Calculated properties

W3TeO12 (P1, triclinic)
functional: an optimally tuned hybrid (PBE-based)
tuned share of exact exchange at short range: 23.2 %
spread of the Wannier function that it's tuned on: 1.04 Å²

SbAsS3 (Pnma, orthorhombic)
functional: an optimally tuned hybrid (PBE-based)
tuned share of exact exchange at short range: 21.8 %
spread of the Wannier function that it's tuned on: 2.69 Å²

orthorhombic bismuth metasilicate (Cmc2_1, orthorhombic)
functional: an optimally tuned hybrid (PBE-based)
tuned share of exact exchange at short range: 28.7 %
spread of the Wannier function that it's tuned on: 1.03 Å²

ZnAg2SiTe4 (I-4, tetragonal)
functional: an optimally tuned hybrid (PBE-based)
tuned share of exact exchange at short range: 31.9 %
spread of the Wannier function that it's tuned on: 3.16 Å²

HgCu2SiS4 (Pmn2_1, orthorhombic)
functional: an optimally tuned hybrid (PBE-based)
tuned share of exact exchange at short range: 26.8 %
spread of the Wannier function that it's tuned on: 0.64 Å²

CBTS (P3_121, trigonal)
functional: an optimally tuned hybrid (PBE-based)
tuned share of exact exchange at short range: 26.4 %
spread of the Wannier function that it's tuned on: 0.75 Å²

chalcopyrite CuAlSe2 (I-42d)
functional: an optimally tuned hybrid (PBE-based)
tuned share of exact exchange at short range: 27.9 %
spread of the Wannier function that it's tuned on: 3.10 Å²

ordered Sr0.2Ca0.8O (C2/m, monoclinic)
functional: an optimally tuned hybrid (PBE-based)
tuned share of exact exchange at short range: 28.0 %
spread of the Wannier function that it's tuned on: 1.25 Å²

CuBaSiTe3 (Pc, monoclinic)
functional: an optimally tuned hybrid (PBE-based)
tuned share of exact exchange at short range: 33.1 %
spread of the Wannier function that it's tuned on: 3.49 Å²

KZn(CO3)F (P-6c2)
functional: an optimally tuned hybrid (PBE-based)
tuned share of exact exchange at short range: 35.5 %
spread of the Wannier function that it's tuned on: 1.58 Å²

Zn3SeS2 (Cc, monoclinic)
functional: an optimally tuned hybrid (PBE-based)
tuned share of exact exchange at short range: 34.9 %
spread of the Wannier function that it's tuned on: 2.97 Å²

Ti3Sr4O10 (I4/mmm, tetragonal)
functional: an optimally tuned hybrid (PBE-based)
tuned share of exact exchange at short range: 24.4 %
spread of the Wannier function that it's tuned on: 1.29 Å²